First-principles data

With r²SCAN, we obtain for ZrCoZn [Imma, No. 74] a ρ_calc of 7.79 g/cm^3, an E_hull (compound itself excluded from the hull) of 76 meV/atom, an atomization energy per atom of 4.18 eV atom⁻¹ and a D(EF) of 0.66 per eV per atom.

Calculations on Ti4V7WO28 [R3, No. 146] with r²SCAN yield a ρ_calc of 3.09 g/cm^3, an E_hull (compound itself excluded from the hull) of 23 meV/atom, an atomization energy per atom of 6.19 eV atom⁻¹ and a D(EF) of 0.20 per eV per atom.

With r²SCAN, we obtain for cubic AgIn5S8 a ρ_calc of 4.84 g/cm^3, an E_hull (compound itself excluded from the hull) of -13 meV/atom and an atomization energy per atom of 3.47 eV atom⁻¹. As measured, AgIn5S8 (spinel, Fd-3m) has a density of 4.85 g/cm³ (experimental, not X-ray).

With r2SCAN+rVV10, we obtain for CaCeGe2 [Cmcm, No. 63] a ρ_calc of 5.45 g/cm^3, an E_hull (compound itself excluded from the hull) of 23 meV/atom, an atomization energy per atom of 4.47 eV atom⁻¹ and a D(EF) of 0.49 per eV per atom.